First-principles data

With HSE06-D3(BJ)//r2SCAN+rVV10 with a ωB97M-V cluster correction, we obtain for the reaction N-Si(SiCl3)(NH2)2* + NH3 → N-Si(NH2)3* + SiHCl3 (co-reactant's ligand exchange; following N-H* + Si2Cl6 → N-Si(SiCl3)Cl2* + HCl and then N-Si(SiCl3)Cl2* + NH3 → N-Si(SiCl3)Cl(NH2)* + HCl and then N-Si(SiCl3)Cl(NH2)* + NH3 → N-Si(SiCl3)(NH2)2* + HCl; the grafted Si is bonded to one NH of the surface; SiCl3 = trichlorosilyl) on β-Si3N4(0001) with 6.0 NH2 and 6.0 NH per nm² (1.50 nm² cell) (remark: not checked against measurements) a reactant E_ad (negative for exothermic adsorption) of -0.40 eV, an overall reaction energy ΔE (isolated reactants → isolated products) of -0.37 eV, a net energy change for adsorption plus surface reaction, starting from separated reactants and excluding product desorption of -1.04 eV and a desorption energy of the gas-phase product of 0.68 eV.

Calculations on the Si-Si bond of the silicon native-oxide cluster model SiH(OSiH3)2-SiH3 undergoing oxidation by H2O2 plus HCl in aqueous solution (3 further explicit waters, etchant at 1 mol/L, its parts already together, one-step oxidation) with r2SCAN-D4/SMD//B3LYP-D4 (remark: this method missed its lab check; the change with temperature is unreliable) yield a log₁₀(k_TST/s⁻¹) per bond (80 °C, [preassociated etchant] = 1 M) of -0.4.

With LAK on r2SCAN geometries, we obtain for an In atom (bonded to 6 O; 3.80 Å from the defect) at interstitial H (charge +1; as a hydroxyl; nearest metals Zn at 2.3 Å, Ga at 2.4 Å, In at 2.6 Å, Ga at 3.0 Å and In at 3.0 Å) in amorphous In-Ga-Zn oxide (In:Ga:Zn = 3:2:1) (remark: such values missed their lab check, which had only other elements; a learned potential made the glass) a ¹¹⁵In nuclear quadrupole coupling constant (C_Q) of 356 MHz.

With r2SCAN on HSE06 geometries, we obtain for a barium dopant on a hafnium site neighboring a titanium dopant on a hafnium site in m-hafnium oxide (charge -3, spin 1/2, about C1 symmetry, nucleus: O with 1 Ti at 1.83 Å, 1 Hf at 2.03 Å and 1 Ba at 2.40 Å, 1.83 Å from the atom with the most spin) (remark: in a test radical the isotropic part was over 25% off the all-electron value) a ¹⁷O isotropic hyperfine coupling constant of 7.16 MHz and a ¹⁷O anisotropic HFCC A_aniso (A∥ = A_iso + 2A_aniso) of -1.07 MHz.

With LAK ΔSCF on r2SCAN geometries, we obtain for an O atom (bonded to 2 W at 2.19 to 2.20 Å and 2 Hf at 2.23 to 2.25 Å; 2.6 Å from the defect's centre; 1.6 Å into the orthorhombic Hf0.5Zr0.5O2 from the electrode's outer plane that the polarization points away from) at an O vacancy (1.4 Å outside the electrode's outer plane that the polarization points away from) in a stack of orthorhombic Hf0.5Zr0.5O2 MIM structure (W(001) electrodes, O excess of 6.0 atoms/nm²) (remark: atoms' shifts narrowly missed their lab check; one small model of the interface; the stack has a lower, rebuilt form; atoms move off their sites; the defect has rebonded away from its first site; the shift's zero is unsure by a few tenths of an eV) an O 1s XPS shift relative to the mean line of pristine orthorhombic-phase Hf0.5Zr0.5O2, 3 to 5.5 Å from the metal of -0.35 eV.

With rev-vdW-DF2 on r2SCAN+rVV10 geometries, we obtain for one Nb atom on free-standing monolayer 1H-WSe2 with two neighbouring Se vacancies in the upper face (remark: the same calculation in r2SCAN+rVV10 missed its lab check) a binding energy at the most stable site, relative to the free atom (positive = bound) of 6.37 eV and a lowest-energy-site energy with respect to an adatom on the pristine monolayer of -4.39 eV.

Calculations on a bilayer of MoSiGeN4 (N-Ge-N-Mo-N-Si-N from the bottom) on MoSi2N4 in AbBcBbA CbBaBbC stacking (sites lettered from the bottom, anions in capitals, strained to a common lattice) with rev-vdW-DF2 (remark: not checked against measurements) yield a calculated bandgap energy of 1.00 eV.

With DFT-LDA, we obtain for (Nd, Al) co-substituted perovskite CaTiO3 (2 Nd on Ca sites and 2 Al on Ti sites per 8 formula units) (one quasi-random cell, stress-free, space group Pm, pseudocubic axes a ≤ b ≤ c) (remark: the same calculation in r2SCAN+rVV10 missed its lab check; the perovskite cell's tilts and polarity may come from its cation order; the cell is polar, so this may be a frozen ferroelectric's response) a wavenumber of the soft transverse optical phonon polarised along a of 93 cm^-1, a soft-mode wavenumber along b of 158 cm^-1, a soft TO mode frequency for E ∥ c of 121 cm^-1, a soft-mode dielectric strength normalised to the sum over all polar phonons (E ∥ a) of 0.47, a soft-mode fraction of the ionic dielectric tensor component ε_ion,bb of 0.21 and a Δε_soft/ε_ion along c of 0.48.

With HISS, we obtain for interstitial O near the interface of amorphous Al2O3 on amorphous InGa3Zn2O8 (0.8 Å into the amorphous InGa3Zn2O8 from interface 1, bonded to 1 O + 1 Zn at charge +1, bonded to 1 Al + 1 Ga + 1 Zn at charge -2) (remark: one site in one model; the same calculation in HSE06 missed its lab check) a (+1/0) charge transition level above the VBM of amorphous InGa3Zn2O8 of 2.34 eV.

Calculations on the second activated complex formed when an aqueous H2PO4⁻ ion cleaves the silicon–oxygen bond of the SiO2 model compound Si(OSiH3)(OH)F-OSiH3 (3 further explicit waters, etchant at 1 mol/L, associative path; at this point: Si-O breaks and H transfer) with ωB97M-V/SMD//B3LYP-D4 yield a Si(central)–O(leaving) Wiberg index of 0.39, a q_IAO(central Si) of 1.92 e and an IAO partial charge of the leaving oxygen atom of -0.89 e.

Calculations on the HF-mediated oxidation of the Si-H linkage of cluster Si(GeH3)3-H (SiGe model) by H2O2 in H2O (3 further explicit waters, etchant at 1 mol/L, its parts already together, one-step oxidation) with r2SCAN-D4/SMD//B3LYP-D4 (remark: this method missed its lab check) yield a ΔG‡(25 °C, largest rise from reactants or any earlier minimum) of 103.0 kJ/mol and a log₁₀(k_TST/s⁻¹) per bond (25 °C, [preassociated etchant] = 1 M) of -5.3.

With PBEsol on r2SCAN+rVV10 geometries, we obtain for a free-standing (101) slab of tetragonal (P42/nmc) Hf0.5Zr0.5O2 with 6 cation layers (indexed on a 3.6 × 3.6 × 5.2 Å cell, Hf and Zr in alternate planes, with 2 H2O taken up on each face, doped with 1 Ge for Hf per 45 Å² cell, dopants in the middle layers) (remark: not checked against measurements) an E_sol (from rutile GeO2, releasing m-HfO2) of 0.115 eV per Ge.

With HSE06 on r2SCAN geometries, we obtain for an Y atom dissolved interstitially in amorphous SiOCN with 11% H content (charge +1, mean over cells) (remark: not checked against measurements; the glass is a bond-switching model; an electronic state is unsure; a lower path may be missing) a migration barrier over 10 Å from the lowest-energy site of 3.37 eV.

Calculations on an O atom (bonded to 3 Ga at 1.84 to 2.00 Å) (the higher in coupling of 2 such) in amorphous Ga2O3 (defect-free, quenched sample 8) with DFT (r2SCAN) (remark: such values missed their lab check; a learned potential made the glass; the sign means little, as η is near 1) yield a C_Q(¹⁷O) of 5.78 MHz and an asymmetry parameter η of the electric field gradient tensor of 0.95.

With r2SCAN+rVV10, we obtain for a C atom (bonded to 3 H and O; one of 4 alike) of intact adsorbed Hf(OMe)4 on OH-terminated anatase TiO2(001) (4.7 terminal OH nm⁻²) (coverage 0.78 per nm²) (remark: the real surface's full reconstruction is left out) a bond distance R(C–H) of 1.09 Å, a bond distance R(C–O) of 1.43 Å and a vertical distance above the highest heavy atom of the adsorbate-free surface of 1.4 Å.

Calculations on iridium diffusion via vacancies in HfN (hafnium nitride) (space group Fm-3m) (on Hf's site, paired with a vacancy of Hf) with PBEsol on r2SCAN geometries (remark: not checked against measurements) yield a vacancy–solute binding energy, positive for attraction of 0.09 eV.

Calculations on the reaction GeH3SiH3(g) + H* → GeH3* + SiH4(g) (exchange with a surface group; the two bonds swap partners) at a surface Sn atom next to Ge on H/Ge(001)-(2×1) (2.56 nm² cell) with transition-state theory on ωB97M-V//r2SCAN+rVV10 with a CCSD(T) cluster correction (remark: not checked against measurements) yield a log10 of the reaction rate per free site in s⁻¹ from the gas at 1 Torr and 300 °C of -12.7, a log10 of the reaction rate per free site in s⁻¹ from the gas at 1 Torr and 400 °C of -10.5, a log10 of the reaction rate per free site in s⁻¹ from the gas at 1 Torr and 500 °C of -8.8, a lg(k/s⁻¹), adsorbed state → TS, at 300 °C of -5.1, a lg(k/s⁻¹), adsorbed state → TS, at 400 °C of -2.5 and a lg(k/s⁻¹), adsorbed state → TS, at 500 °C of -0.5.

Calculations on Ru on Ti's site at the prismatic ⟨a⟩ edge dislocation in Ti (space group P63/mmc) (Burgers vector 1/3⟨11-20⟩, line along [0001], glide plane (1-100), one defect per 9.2 Å of line) with DFT (PBEsol) yield a shortest interatomic distance to Ru at the core of 2.44 Å, a net charge of Ru at the dislocation core from Löwdin population analysis of -0.11 e, a distance of the lowest-energy site from the dislocation core centre of 4.0 Å and a percentage excess in Voronoi volume at its preferred site in the pristine core of -2.1 %.

Calculations on silicon diffusion via vacancies in TiRu (space group Pm-3m) (on Ti's site, paired with a vacancy of Ti) with DFT (r2SCAN) (remark: this method missed its lab check; an upper bound) yield a Q at fixed vacancy concentration of 2.73 eV.

With DD-RSH-CAM, we obtain for an erbium dopant on a boron site in zinc-blende boron phosphide (remark: not converged with the cell's size) an E_ZPL (electron capture, initial charge +1) of 1.65 eV, a reorganisation energy λ for electron capture by a centre of charge +1 of 0.15 eV, a ⟨ħω⟩ (e⁻ capture, initial q = +1) of 51 meV, a HR factor S, lower limit (e⁻ capture, charge state +1) of 2.9, a classical electron capture barrier for charge state +1 of 3.73 eV and an emission peak energy for radiative electron capture in charge state +1 of 1.50 eV.

Calculations on the reaction Ru(C6H6)(tmm)* → Ru(CH2C(CH)CH2)(C6H6)* + H* on Ru(0001) precovered with 7.5 CO per nm² (1.59 nm² cell, tmm: trimethylenemethane) with RPBE//rev-vdW-DF2 (remark: any barrier to entering the layer is left out) yield an apparent activation barrier, referenced to the gas-phase reactant of 1.46 eV.

With DFT (r2SCAN), we obtain for an O atom (bonded to 3 Ga and 1 Zn; to 2 Ga and 1 Zn without the defect; 2.95 Å from the defect) at interstitial H (charge -1; as a hydroxyl; nearest metals Ga at 2.5 Å, Ga at 2.5 Å, Ga at 2.5 Å, Zn at 2.6 Å and Ga at 3.2 Å) in a-Ga-Zn-O (cation ratio Ga:Zn = 5:1) (remark: not checked against measurements; a learned potential made the glass; metals trap two of the electrons; without the cell's charged background, about 0.2 eV higher per unit of positive charge; with the core hole its sign may differ) an O 1s binding energy shift in the initial-state approximation, relative to the O mean in the pristine film of -0.56 eV and an O 1s binding energy shift without final-state effects, relative to the same atom in the absence of the defect of -0.27 eV.

Calculations on a Zn atom (neighbours O at 1.93, 1.95, 2.11 and 2.16 Å; nearest metal Ga at 2.98 Å; 3.5 Å from the defect) at an O vacancy (charge +2; the missing O was bonded to 1 In and 2 Ga; nearest metals Ga at 2.0 Å, In at 2.1 Å, In at 2.8 Å, Ga at 3.0 Å and Ga at 3.1 Å) in melt-quenched amorphous InGaZnO4 (quench rate 270 K/ps) with LAK ΔSCF on r2SCAN geometries (remark: not checked against measurements; a learned potential made the glass; without the cell's charged background, about 0.2 eV higher per unit of positive charge) yield a Zn 2p core-level binding energy shift relative to the Zn average in the defect-free film of 1.01 eV.

Calculations on gallium vacancy near the heterointerface of pseudomorphic In0.5Ga0.5As grown on InP(001) (8.1 Å into the In0.5Ga0.5As from interface 1, at a site bonded to 4 As) with DFT (r2SCAN) (remark: one site in one model; shallow levels aren't counted; the defect moves or rebonds away from this site) yield an equilibrium defect charge state across the full band gap of In0.5Ga0.5As of 1 e.